With DFT-r2SCAN, we obtain for Ba3PbHf2O9 (P4/mmm) a formation energy per atom of -3.07 eV atom⁻¹. With DFT-PBE, we obtain for MnV2O4 (Fd-3m) (remark: not the ground state; doubtful: it includes the strain energy of another functional's geometry) a formation energy per atom of -2.09 eV atom⁻¹. Calculations on K2PbO2 (Immm) with MACE-MPA-0 (machine-learned potential) yield a formation energy per atom of -1.14 eV atom⁻¹. Calculations on cubic Sn₇Si (P4̄3m) with revTPSS yield a formation energy per atom of 0.06 eV atom⁻¹. Calculations on trigonal Tl₂As₂SnS₆ (P3̄) with DFT (LDA) (remark: doubtful: it includes the strain energy of another functional's geometry) yield a formation energy per atom of -0.36 eV atom⁻¹. With DFT-PBE, we obtain for Hf2ZrTiN4 (P2/m) a formation energy per atom of -1.73 eV atom⁻¹. With DFT-PBEsol, we obtain for InSrH3 (Pm-3m) a formation energy per atom of 0.00 eV atom⁻¹. Calculations on tetragonal AgH₂N (P4₂/ncm) with MACE-MPA-0+D3(BJ) (machine-learned potential) yield a formation energy per atom of 0.08 eV atom⁻¹. Calculations on trigonal Ag₂CuSn (P3m1) with DFT (LDA) yield a formation energy per atom of 0.21 eV atom⁻¹. With revTPSS, we obtain for GeSiC (P3m1) (remark: doubtful: it includes the strain energy of another functional's geometry) a formation energy per atom of 1.14 eV atom⁻¹. Calculations on monoclinic In₂GeHfO₇ (Cm) with DFT-PBE yield a formation energy per atom of -2.02 eV atom⁻¹. With DFT-PBE, we obtain for rhombohedral InAlO₃ (R32) a formation energy per atom of -2.18 eV atom⁻¹.